Calculated properties

* CoMnO3 [R-3], +0.8% biaxial strain in the (0001) plane: MACE-MPA-0 (machine-learned potential) (remark: not the ground state) mean atomic volume 10.5 Å^3/atom